Simulation summary

Crystal	Space group	Case	Method	Remark	Result
elementary step C₂H₅* + * → CH₃* + CH₂* on Co(0001)	-	-	r2SCAN+rVV10//rev-vdW-DF2	not checked against measurements	reaction energy (each species adsorbed separately) 0.28 eV
a-In–Ga–Zn–O with cation ratio In:Ga:Zn = 4:2:3	-	O atom (neighbours Zn at 2.02 Å (which has 4 O), Zn at 2.07 Å (4 O), In at 2.16 Å (4 O), In at 2.19 Å (5 O); 2.82 Å from the defect) at an O vacancy (charge +1; the missing O was bonded to 2 In and 2 Zn; nearest metals In at 2.0 Å, Zn at 2.2 Å, Zn at 2.6 Å, In at 3.2 Å and In at 3.5 Å)	HSE06 on r2SCAN geometries	not checked against measurements; a learned potential made the glass; it may ionize in a larger cell; this form is never the stable one in HSE06	isotropic ¹⁷O hyperfine coupling -116 MHz; principal ¹⁷O hyperfine value (smallest in size) -103 MHz; principal ¹⁷O hyperfine value (middle in size) -104 MHz; principal ¹⁷O hyperfine value (largest in size) -141 MHz
a-In–Ga–Zn–O with cation ratio In:Ga:Zn = 5:1:6	-	O atom (bonded to 2 In and 1 Zn; to 1 In and 3 Zn without the defect; 2.88 Å from the defect) at interstitial H (charge -1; as H on metal; nearest metals Zn at 1.6 Å, Zn at 1.7 Å, In at 2.7 Å, In at 3.4 Å and Ga at 3.6 Å)	HSE06 on r2SCAN geometries	such values missed their lab check; a learned potential made the glass; usually not the lowest form at this charge; includes a lasting rearrangement of the glass	quadrupole coupling C_Q of ¹⁷O 4.06 MHz
the gas-phase reaction HfF(OH)3 → Hf(OH)3 + F	-	-	a collision-limit estimate on ωB97M-V//PBE0-D3(BJ)	not checked against measurements	log10 of an upper bound on the high-pressure rate constant in s⁻¹ (200 °C) -56.8; log10 of an upper bound on the high-pressure rate constant in s⁻¹ (300 °C) -44.1; log10 of an upper bound on the high-pressure rate constant in s⁻¹ (400 °C) -35.1
low-density non-crystalline InGaZnO₄ (mass density 4.75 g/cm³)	-	Ga atom (bonded to 4 O; 3.69 Å from the defect) at an O vacancy (charge +2; the missing O was bonded to 1 Ga and 2 Zn; nearest metals Ga at 2.5 Å, Zn at 2.8 Å, Zn at 2.9 Å, In at 3.0 Å and Ga at 3.7 Å)	DFT-r2SCAN	not checked against measurements; a learned potential made the glass; without the cell's charged background, about 0.2 eV higher per unit of positive charge; with the core hole its sign may differ	initial-state Ga 1s binding-energy shift (relative to its element's mean in the defect-free film) 1.01 eV; initial-state Ga 1s binding-energy shift (relative to the same atom without the defect) 0.34 eV
Cu2Al3	P-3m1	stoichiometric crystal	PBEsol + transition-state theory with r2SCAN vibrations	the same calculation in r2SCAN missed its lab check on diffusion in compounds; a lower path may exist	Arrhenius activation energy at 300 °C of the net-transport (not tracer) diffusivity of Al (in the basal plane) 1.18 eV; log10 of the net-transport (not tracer) diffusivity of Al in cm²/s at 100 °C (in the basal plane) -17.7; log10 of the net-transport (not tracer) diffusivity of Al in cm²/s at 300 °C (in the basal plane) -12.2; log10 of the net-transport (not tracer) diffusivity of Al in cm²/s at 400 °C (in the basal plane) -10.6
amorphous In-Ga oxide (In:Ga = 2:1)	-	In atom (bonded to 5 O; 2.16 Å from the defect) at an O vacancy (charge +2; the missing O was bonded to 3 In and 1 Ga; nearest metals Ga at 2.1 Å, In at 2.2 Å, In at 2.6 Å, In at 2.6 Å and Ga at 3.3 Å)	LAK on r2SCAN geometries	such values missed their lab check, which had only other elements; a learned potential made the glass	quadrupole coupling C_Q of ¹¹⁵In 204 MHz
reaction Ti(N(CH3)2)2Cl2* + Al* → Ti(N(CH3)2)2Cl* + AlCl* on Al-terminated Al3Ti(110)	-	-	RPBE//rev-vdW-DF2	a lower path, on which other bonds change too, may exist	activation barrier from the separately adsorbed reactants 1.00 eV
clean ruthenium (0001) surface	-	reaction Ru(EtCp)2 → C14H17Ru* + H* (by C-H scission; Ru(EtCp)2 = bis(ethylcyclopentadienyl)ruthenium) at a full inhibitor layer of diethyl sulfide (bound by Et2S → C2H5S* + C2H5*; 2.5 per nm²), 1.57 nm² cell, gas at 10 Pa	transition-state theory on rev-vdW-DF2//r2SCAN+rVV10	not checked against measurements; an unconfirmed saddle; the inhibitors move aside, over an unknown barrier; with estimated vibrations	Arrhenius activation energy of the reaction from the adsorbed state (250 °C) 1.24 eV; log10 of the rate constant of the reaction from the adsorbed state in s⁻¹ (250 °C) 0.9; log10 of the reverse rate constant in s⁻¹ (250 °C) 10.2; log10 of the reaction probability per collision (250 °C) -11.6
isolated slab with 6 metal-atom layers built from bulk P21/c ZrO₂ in the (1̄11) orientation	-	bare, doped with 1 La for Zr and 1 interstitial H per 44 Å² cell, dopants in the outermost cation layer	r2SCAN+rVV10	this method missed its lab check	segregation energy from the film's middle (negative if favorable) -2.509 eV per La
Be/O co-doped AlN (4.17% Be on metal sites, 4.17% O on anion sites) constrained to the flat-layered hexagonal geometry	-	stress-free, one quasi-random Al46Be2N46O2 cell	DFT (LDA)	not checked against measurements	lattice constant a 3.268 Å; lattice constant c 4.090 Å
a-In–Ga–Zn–O with cation ratio In:Ga:Zn = 1:1:4	-	O atom (neighbours Ga at 1.90 Å (which has 4 O), Zn at 1.94 Å (4 O), Zn at 1.98 Å (3 O), Zn at 2.05 Å (3 O); 3.17 Å from the defect) at an O vacancy (charge 0; the missing O was bonded to 4 Zn; nearest metals Zn at 1.5 Å, Zn at 1.8 Å, Zn at 1.9 Å, Zn at 3.2 Å and Zn at 3.3 Å)	HSE06 on r2SCAN geometries	such values missed their lab check; a learned potential made the glass; the sign means little, as η is near 1	quadrupole coupling C_Q of ¹⁷O -2.21 MHz; field-gradient asymmetry η 0.82